Computed values

According to DFT (r2SCAN), Bi₅S₇ [#12] has a mean atomic volume of 26.4 Å³ per atom.
At the r2SCAN+rVV10 level, the Ge₂O₆Zr(101̄1) surface [#162] shows an ionization potential (IP) of 7.40 eV.